Computed values

(010) MgCu2SiSe3Te surface (space group Cm), d_slab = 16.3 Å | HISS | calculated electronic band gap: 2.79 eV
sodium platinum selenide Na2PtSe2 (space group Cmc21), (100) facet, d_slab = 7.4 Å | r2SCAN meta-GGA | average nearest-neighbour interatomic distance: 2.623 Å | film thickness t from the outermost nuclear positions: 7.554 Å | shortest interatomic distance: 2.365 Å
Mo4S5SeTe2 (space group Pm), neutral S vacancy (site 3 of 5), 24-atom cell | HSE06+D3(BJ) (remark: doubtful) | total spin moment per cell: 0.500 μB | maximum spin magnetic moment on a single atom: 0.369 μB
intermetallic Ru4CuAl5 (space group P4/m) | SevenNet-0 (machine-learned potential) | second-order elastic constant C44: 58.37 GPa | Hill-averaged Poisson ratio: 0.354 | v_L (polycrystal): 5.562 km s⁻¹ | isotropic aggregate V_S: 2.643 km s⁻¹ | Debye temperature from elastic constants: 373.0 K
yttrium silver sulfide YAgS2 (space group P2/m), (100) facet, d_slab = 6.5 Å | HSE06 hybrid DFT | ionization potential: 5.50 eV
Hf3Au5 (space group P4/mmm) | DFT (PBEsol) | second-order elastic constant C33: 251.1 GPa | second-order elastic constant C44: 66.55 GPa | Hill-averaged Poisson ratio: 0.381
(110) intermetallic MnIr2Al3 surface (space group P4/mmm), d_slab = 8.3 Å | DFT (PBEsol) | D(E) averaged from about 0.2 eV below to about 0.2 eV above E_F: 0.451 states/eV per atom | spin polarization ratio near the Fermi energy: -13.52 % | maximum spin magnetic moment on a single atom: 2.987 μB
intermetallic FeCo2Ni2 (space group I4mm), substitutional Au on the Ni site (next to 4 Fe and 8 Ni), with 25% gold | r2SCAN+rVV10 | D(E) averaged from about 0.4 eV below to about 0.4 eV above E_F: 0.799 states/eV per atom | spin polarization ratio near the Fermi energy: -65.95 % | total spin moment per cell: 15.07 μB | maximum spin magnetic moment on a single atom: 2.993 μB
magnesium zirconium niobium nitride Mg4ZrNb3N8 (space group R-3m), neutral interstitial N, 32-atom host supercell | r2SCAN meta-GGA | D(E) averaged from about 0.4 eV below to about 0.4 eV above E_F: 0.259 states/eV per atom
actinium iron nitride Ac2FeN3 (space group Immm), substitutional Ti on the Fe site, 1-in-6 replacement | HSE06 hybrid DFT (remark: doubtful: the moment doesn't fit the electron count, so bands are partly filled on this k-mesh) | calculated gap between the highest occupied and lowest unoccupied levels: 0.000 eV | total spin moment per cell: 3 μB | maximum spin magnetic moment on a single atom: 2.943 μB
(001) HfPo surface (space group Fm-3m), d_slab = 11.9 Å | r2SCAN meta-GGA | average nearest-neighbour interatomic distance: 2.991 Å | film thickness t from the outermost nuclear positions: 11.12 Å | shortest interatomic distance: 2.990 Å
lutetium fluoride (space group Pm-3m), neutral Lu-site vacancy, 32-atom cell, Lu-rich growth conditions | DFT (PBEsol) | formation energy: 19.42 eV
Pd12CuSn3 (space group P4/mmm), neutral Pd vacancy (site 3 of 5), 32-atom cell | HSEsol | D(E) averaged from about 0.4 eV below to about 0.4 eV above E_F: 0.454 states/eV per atom
Hf3Si3N8 (space group C2), neutral N-site vacancy (site 4 of 4), 28-atom host supercell | r2SCAN meta-GGA | largest displacement of a host atom: 0.306 Å
Hf2CSb (space group R-3m) | MS1 | D(E) averaged from about 0.4 eV below to about 0.4 eV above E_F: 0.552 states/eV per atom
strontium palladium gold silicide SrPdAuSi2 (space group I-4m2), (100) facet, d_slab = 8.7 Å | GAM | work function: 3.83 eV
zinc silicon nitride (space group R3m), neutral Si-on-Zn antisite, vs. pure elements, 28 atoms/cell | PBEsol+D3(BJ) (remark: doubtful: it includes the strain energy of another functional's geometry) | formation energy: -1.09 eV
post-titanite CaGe2O5, substitutional B on the Ge site (5-fold site), 1-in-8 replacement | r2SCAN meta-GGA | cell parameter a: 7.179 Å | unit-cell parameter b: 8.476 Å | length of lattice vector c: 5.753 Å | relative variation of the volume per atom: 0.818 %
(100) intermetallic FePdNi4 surface (space group C2/m), d_slab = 3.8 Å | r2SCAN meta-GGA | D(E) averaged from about 0.2 eV below to about 0.2 eV above E_F: 0.715 states/eV per atom | spin polarization ratio near the Fermi energy: -63.08 % | maximum spin magnetic moment on a single atom: 3.157 μB
intermetallic Ti5In3 (space group P63/mcm), substitutional Pb on the In site, 1-in-12 replacement | DFT (PBEsol) | energy of substitution: -0.13 eV
barium iridium germanide BaIr4Ge6 (space group I-42m), neutral Ge-site vacancy (site 2 of 2), vs. pure elements, 33 atoms/cell | r2SCAN+SOC (remark: doubtful: it includes the strain energy of another functional's geometry) | formation energy: 0.86 eV
cesium vanadium bromide Cs2VBr6 (space group Fm-3m), substitutional Te on the Br site, 1-in-24 replacement | r2SCAN meta-GGA (remark: doubtful: the cells may differ in a second way, such as a distortion that only some of them made, so their differences needn't come from the stated change) | D(E) averaged from about 0.4 eV below to about 0.4 eV above E_F: 0.279 states/eV per atom | spin polarization ratio near the Fermi energy: 81.24 % | maximum spin magnetic moment on a single atom: 1.535 μB
titanium gold zinc carbide Ti4AuZnC2 (space group P-6m2), (11-20) facet, d_slab = 7.6 Å | HSE06 hybrid DFT | work function: 3.41 eV
lithium thallium chloride LiTlCl4 (space group C2/m), ultrathin sheet, 1L | r2SCAN+D4 | ionization potential: 8.47 eV